{"formula": "magnesium cobalt chromium oxide MgCoCrO4", "sg": "Imma", "xc": "r2SCAN meta-GGA", "largest atomic moment [μB]": 2.38, "magnetisation [T]": 0.00, "lead of parallel spins over the best other order [meV per magnetic atom]": -21}
{"formula": "SrMgNi4 intermetallic", "sg": "F-43m", "xc": "r2SCAN meta-GGA", "largest atomic moment [μB]": 0.42, "magnetisation [T]": 0.19, "size of the spin polarisation at Fermi level [%]": 61, "lead of parallel spins over the best other order [meV per magnetic atom]": 15.4}
{"formula": "cobalt gallium germanide Co3Ga2Ge", "sg": "Pmma", "xc": "r2SCAN meta-GGA", "remark": "the magnetic order is undecided", "largest atomic moment [μB]": 0.90, "magnetisation [T]": 0.26, "size of the spin polarisation at Fermi level [%]": 35, "lead of parallel spins over the best other order [meV per magnetic atom]": -1}
{"formula": "Co3Ir4Al", "sg": "P4/mmm", "xc": "r2SCAN meta-GGA", "largest atomic moment [μB]": 2.16, "magnetisation [T]": 0.42, "size of the spin polarisation at Fermi level [%]": 8}